Computed values

Crystal, Symmetry, System, Functional, "Ar LVM energy (lowest of 3 modes, fixed host) [meV]", ħω_2 of Ar in the frozen host (ω1 ≤ ω2 ≤ ω3) [meV], Highest of the three localised-mode energies of argon (frozen host) [meV]
cubic Co, "Fm-3m, No. 225", "interstitial argon, FM, other low-energy site, Ar-for-Co kick-out, Ar bonded to 13 Co, Co sublattice locally displaced, 0.08 Å from the nearest undistorted Co site", RPBE, 18, 18, 19